Simulation summary

| Compound | Symmetry | Case | Functional | Remark | Result |
|---|---|---|---|---|---|
| Cu₂HgSiS₄ | I-42m | at p = 8 GPa | DFT-PBEsol | - | calculated direct band gap 0.706 eV |
| Mg₅Hg₂Se₃Te₄ | R3m | - | r²SCAN-L | - | calculated band-gap energy 0.82 eV |
| C7H8O2Te | P-1 | - | HISS+SOC | doubtful | hole effective mass (harmonic mean over directions) 1.961 mₑ |
| Lu₂Si₂Se₇ | C2/m | - | hybrid DFT (HSE06) | - | theoretical density 5.242 g/cm^3; mean nearest-neighbour distance 2.354 Å; cell length a 9.055 Å; b 11.22 Å; c-axis lattice parameter 6.118 Å; angle between the a and c axes of the conventional cell 102.3 deg |